Calculated properties

We ran PBEsol on the Co_Ni defect in NiLi₂O₆I (space group #146) (substitution level 1/4) and found that its density of states within about 0.4 eV of the Fermi level is 0.298 states/eV per atom, its spin polarisation near the Fermi level is 50.03 %, its net spin moment of the cell is 3.001 μB and its largest spin moment on one atom is 0.766 μB. When the Ir_Co defect in NiCo (space group #141) (substitution level 1/16) is calculated with r²SCAN, the lattice constant a is 3.574 Å, the lattice constant c is 6.751 Å, the mean distance from the doped site to its 12 nearest neighbours is 2.518 Å and the change in volume per atom is 1.444 %.